When ordered Cd2Sn0.5Si0.5O4 in I-4, No. 82 (same cell size and shape as Zn4SnSiO8) is calculated with DFT (r2SCAN), the ⟨dNN⟩ is 1.888 Å and the mean distance between the cadmium site and the 4 closest atoms is 2.156 Å.

When ZnCuAuAg in Pmmm, No. 47 (same cell size and shape as RhAuCuZn) is calculated with DFT-PBEsol, the ⟨dNN⟩ is 2.611 Å and the mean distance between the silver site and the 12 closest atoms is 2.696 Å.